SiOCH, modeled as methylated amorphous SiO2 with 2.8 Si-CH3 and 1.4 OH per nm², reaction O-H* + Ru(acac)2(CO)2 → O-Ru(acac)(CO)2* + Hacac (Ru(acac)2(CO)2 = bis(acetylacetonato)dicarbonylruthenium) at a full inhibitor layer of (dimethylamino)trimethylsilane (bound by SiMe3(NMe2) + H* → SiC3H9* + C2H7N; 0.7 per nm²), supercell area 1.45 nm², p_gas = 10 Pa / transition-state theory on rev-vdW-DF2//r2SCAN+rVV10 (remark: not checked against measurements; from a constrained structure, not a true saddle; one patch of a glass that a learned potential made; the slab may have a lower form; the top may be a constrained point on the way into the layer; with estimated vibrations) / log10 of the net rate per site in s⁻¹, ignoring competing reactions (150 °C): -19.9 / log10 of the net rate per site in s⁻¹, ignoring competing reactions (250 °C): -16.7 / log10 of the net rate per site in s⁻¹, ignoring competing reactions (350 °C): -14.5
InGaZnO4 with an amorphous structure, O atom (bonded to 2 In and 1 Ga; 3.04 Å from the defect) at an O vacancy (charge +2; the missing O was bonded to 2 In and 1 Zn; nearest metals In at 2.2 Å, Ga at 2.4 Å, Zn at 2.7 Å, Ga at 3.0 Å and In at 3.0 Å) / r2SCAN (remark: not checked against measurements; a learned potential made the glass; without the cell's charged background, about 0.2 eV higher per unit of positive charge; with the core hole its sign may differ) / initial-state O 1s binding-energy shift (relative to its element's mean in the defect-free film): 0.33 eV / initial-state O 1s binding-energy shift (relative to the same atom without the defect): -0.24 eV
B4-type AlN with 25% of its cation sites occupied by La, columnar dopant ordering along the c axis, Al36La12N48 supercell, cell shape and volume relaxed to zero stress / HSE06 (remark: not checked against measurements) / lattice constant a: 3.311 Å / lattice constant c: 5.267 Å
clean W(110), inhibitor layer of pentanenitrile (bound by BuCN → C5H8N* + ½ H2), A = 1.48 nm² per cell / RPBE//r2SCAN+rVV10 (remark: r2SCAN+rVV10 missed its lab check on layers' densities and losses) / saturation coverage (until sites run out or further molecules gain over 2.0 eV less than the first): 2.7 molecules per nm²
bare Ru(0001) as against amorphous SiO2 with 4.1 × 10¹⁴ OH/cm², initial uptake of (2,4-dimethylpentadienyl)(ethylcyclopentadienyl)ruthenium after the inhibitor 3-hexyne (100 Pa; a full layer wherever it stays), precursor gas at 10 Pa / transition-state theory on rev-vdW-DF2//r2SCAN+rVV10 (no better than guessing on published processes) (remark: this method missed its lab check on sticking probabilities; first steps on ideal surfaces, not a film's selectivity; one patch of a glass that a learned potential made; the limits are for a further step that takes 1 s or no time; the slab has a lower form; this approach missed its lab check on selectivity; uptake on Ru(0001) is rough; uptake on SiO2 is rough) / lower limit of log10 of the uptake rate on Ru(0001) over that on SiO2 (150 °C): -24.6 / upper limit of log10 of the uptake rate on Ru(0001) over that on SiO2 (150 °C): -15.2
a-InGaZnO (In:Ga:Zn = 4:2:3), O atom (neighbours Zn at 1.86 Å (which has 4 O), Zn at 1.88 Å (4 O), In at 2.05 Å (5 O); 2.45 Å from the defect) at interstitial H (charge -1; as H on metal; nearest metals In at 1.9 Å, In at 2.1 Å, In at 3.0 Å, Zn at 3.3 Å and Ga at 3.6 Å) / r2SCAN ΔSCF (remark: not checked against measurements; a learned potential made the glass; usually not the lowest form at this charge; without the cell's charged background, about 0.2 eV higher per unit of positive charge) / core-level O 1s binding-energy shift (relative to its element's mean in the defect-free film): -0.63 eV
molybdenum pentafluoride (#12) / rev-vdW-DF2 (remark: not checked against measurements; has imaginary modes; open d shells are described poorly without a U) / harmonic enthalpy of formation at 298 K (from solid Mo and F2 gas at 1 bar): -2.515 eV/atom
aluminum (#225), cleavage fracture along a (111) sheet of He_i defects, 1 He per 4 primitive in-plane unit cells (planar density 3.63 × 10¹⁴ cm⁻²), electrically neutral cell, fracture plane between layers initially 2.30 Å apart / r2SCAN (remark: the guests by themselves already part the crystal) / rigid separation energy (at a rigid opening of 0.25 Å): 0.037 J/m² / rigid separation energy (at a rigid opening of 0.45 Å): 0.090 J/m² / rigid separation energy (at a rigid opening of 0.65 Å): 0.153 J/m² / rigid separation energy (at a rigid opening of 0.72 Å): 0.175 J/m² / rigid separation energy (at a rigid opening of 0.9 Å): 0.233 J/m² / rigid separation energy (at a rigid opening of 1.4 Å): 0.370 J/m²
Si–O bond scission by HF in water for the SiH3–OSiH3 cluster model of hydrogen silsesquioxane (HSQ), associative pathway, 3 additional explicit waters, etchant concentration 1 mol/L / r2SCAN-D4/SMD//B3LYP-D4 (remark: this method missed its lab check) / Gibbs energy barrier at 25 °C (largest rise from the reactants or any minimum reached first): 45.7 kJ/mol / log10 of the Eyring rate per bond in s⁻¹ (25 °C, 1 mol/L of etchant): 4.8
an O vacancy with 2 N in place of 2 O beside it near the interface of amorphous Al2O3 on amorphous InGaZnO4, 6.4 Å into the amorphous InGaZnO4 from interface 1 / HSE06 (remark: one site in one model) / net spin moment (charge state +3): 1 μB / largest Hirshfeld spin of one atom, on N (charge state +3): 0.51 μB
a-InGaZnO (In:Ga:Zn = 1:1:4), Zn atom (bonded to 4 O; 3.23 Å from the defect) at an O vacancy holding one H (charge -1; as H on metal; the missing O was bonded to 1 Ga and 2 Zn; nearest metals Ga at 1.9 Å, Zn at 2.0 Å, Zn at 2.5 Å, Zn at 3.5 Å and Zn at 3.6 Å) / HSE06 on r2SCAN geometries (remark: such values missed their lab check; a learned potential made the glass; metals trap two of the electrons, and in HSE06 such forms are almost never as stable as charge +1; includes a lasting rearrangement of the glass) / quadrupole coupling C_Q of ⁶⁷Zn: 14.1 MHz
the aqueous equilibrium [TiO(H2O)5]²⁺ + C4H6O6 ⇌ [TiO(C4H6O6)(H2O)4]²⁺ + H2O, ligand, in any protonation state: L-tartrate / r2SCAN-D4/SMD//B3LYP-D4 with no outer waters (remark: not checked against measurements, and ωB97M-V/SMD's mean absolute error on binding constants is 8.1 log units) / log10 of the equilibrium constant at 25 °C: -2.5
reaction Mo((CH3)3CN)2(C2H5)Cl* → Mo((CH3)3CN)2(C2H4)Cl* + H* on Mo(110) / optB88-vdW//rev-vdW-DF2 (remark: the same calculation in rev-vdW-DF2 missed its lab check; a bond is so stretched that an adsorbate may be little more than its pieces) / activation barrier from the adsorbed reactant: 0.64 eV
HNMe2 adsorbed on bare CoSi2(111), ending in a Si-Co-Si trilayer, molecular adsorption, coverage 0.91 nm⁻² / vdW-DF2 / shortest bond from adsorbate N to surface Si: 2.12 Å
single Ru adatom on Cu(100) with 0.25 ML Au substituted into the top layer / transition-state theory on RPBE with r2SCAN+rVV10's prefactor (remark: not checked against measurements; the adatom is metastable, as it's lower once it enters or rearranges the surface; the added element's arrangement is assumed; the prefactor is assumed, and may be tenfold off) / rate per path of exchange with a surface atom (25 °C): 8.3e+06 s⁻¹ / rate per path of exchange with a surface atom (100 °C): 1.2e+08 s⁻¹ / rate per path of exchange with a surface atom (250 °C): 2.4e+09 s⁻¹ / rate per path of exchange with a surface atom (400 °C): 1.3e+10 s⁻¹
CH2C(C)C(C)CHCHC adsorbed on Ru(0001) / rev-vdW-DF2 / net Bader charge on the adsorbate: -1.50 e / work function change on adsorption (one adsorbate per 1.02 nm²): -0.68 eV / highest harmonic wavenumber of the adsorbate: 3114 cm-1
5-layer WS2 slab with the stacking sequence AbA-BcB-AbA-CaC-AbA, site letters run upward through the stack, cations lowercase and anions uppercase / LDA (remark: not checked against measurements) / spacing between the facing atomic planes of layers 1 and 2 (from the bottom): 2.936 Å / spacing between the facing atomic planes of layers 2 and 3 (from the bottom): 2.942 Å / spacing between the facing atomic planes of layers 3 and 4 (from the bottom): 2.944 Å / spacing between the facing atomic planes of layers 4 and 5 (from the bottom): 2.939 Å
monoclinic hafnia, substitutional nitrogen impurity at the oxygen site adjacent to a substitutional calcium impurity at the hafnium site, q = +2, 3-coordinate O site, point group C1 / RPBE at r2SCAN's lattice / mean distance from N to 2 O neighbours (for the defect's N): 1.381 Å
interstitial Sn in amorphous AlN, in charge state +1, mean value across supercells / PBEsol on r2SCAN geometries (remark: not checked against measurements; a learned potential made the glass; charge or spin leaves the guest in some cells) / barrier to migrate 10 Å from its lowest site: 4.32 eV
an isolated pair of neutral Ga and Te atoms, lowest electronic state found, relative to the separate atoms / scalar-relativistic LDA (remark: not checked against measurements) / interaction energy (0.3 Å apart): 9700.1 eV / interaction energy (0.35 Å apart): 6530.1 eV / interaction energy (0.45 Å apart): 3253.7 eV / interaction energy (0.5 Å apart): 2324.1 eV / interaction energy (0.6 Å apart): 1283.0 eV / interaction energy (0.7 Å apart): 761.9 eV
an isolated pair of neutral Ne and W atoms, lowest electronic state found / scalar-relativistic r2SCAN / energy of the next electron configuration found above the lowest (2.4 Å apart): 0.70 eV / energy of the next electron configuration found above the lowest (2.6 Å apart): 0.72 eV / energy of the next electron configuration found above the lowest (2.8 Å apart): 0.70 eV / energy of the next electron configuration found above the lowest (3 Å apart): 0.68 eV
Bi3Rh (#62), structure optimized with r2SCAN, axes chosen so that c > a > b / PBEsol + Boltzmann transport with a constant mean free path (remark: not checked against measurements; without dispersion, so weakly bound layers or chains may lie too far apart) / transverse orbital magnetoresistance Δρ/ρ (averaged over three axes, with field times mean free path at 100 T nm): 2.1 % / transverse orbital magnetoresistance Δρ/ρ (averaged over three axes, with field times mean free path at 1000 T nm): 57 % / longitudinal orbital magnetoresistance Δρ/ρ (averaged over three axes, with field times mean free path at 100 T nm): 0.94 % / longitudinal orbital magnetoresistance Δρ/ρ (averaged over three axes, with field times mean free path at 1000 T nm): 21 %
the gas-phase dissociative ionization e⁻ + NbCl2 → NbCl + Cl⁺ + 2 e⁻ / CCSD(T)//ωB97X-D3(BJ) (remark: not checked against measurements) / thermochemical threshold energy at 0 K: 18.02 eV
anatase TiO2 co-doped with 1 Sr and 2 Ta on Ti sites per 16 formula units, energetically preferred among sampled configurations, mechanically free, C2 structure / r2SCAN+rVV10 (remark: not checked against measurements) / effective coordination number of Ti: 5.6 / largest displacement of Ti from its ideal site: 0.25 Å / mean bond length of Sr: 2.377 Å / shortest bond of Sr: 2.340 Å / effective coordination number of Sr: 6 / largest displacement of Sr from its ideal site: 0.16 Å